| Crystal | Method | Remark | Result |
|---|---|---|---|
| splitting of surface-bound SiHF3 into surface-bound SiF3 and one hydrogen adatom on the nickel/silicon-terminated (010) face of NiSi (b the shortest axis, c the longest) | rev-vdW-DF2 | this method missed its lab check | intrinsic activation energy of the surface step, from the adsorbed reactant 0.01 eV; E_TS − E(gas-phase reactant) -0.40 eV |
| the reaction Al(CH3)2* → Al(CH3)* + CH3* on Al/Ir-terminated IrAl(110) | r²SCAN+rVV10//rev-vdW-DF2 | the same calculation in rev-vdW-DF2 missed its lab check | intrinsic activation energy of the surface step, from the adsorbed reactant 0.15 eV |
| the reaction CH3CH2OH* → CH3CHOH* + H* on Ni(111) | RPBE//rev-vdW-DF2 | - | intrinsic activation energy of the surface step, from the adsorbed reactant 0.88 eV; E_TS − E(gas-phase reactant) 0.95 eV |
| the reaction cyclo[C(CH2CH3)CH2CH2CH2CH2CH]* → cyclo[C(CH2CH3)CH2CH2CH2CHCH]* + H* on Ru(10-15) | rev-vdW-DF2 | this method missed its lab check | intrinsic activation energy of the surface step, from the adsorbed reactant 0.06 eV; E_TS − E(gas-phase reactant) -2.08 eV |